Calculated properties

Formula; Space group; Method; Remark; Electron effective mass [m_e]
Lu4 O2 S2 Te3; C2; mBJ; doubtful; 0.26